thallium indium diselenide (R-3m), (10-17)-oriented surface / r²SCAN+rVV10 / surface energy 0.38 J/m2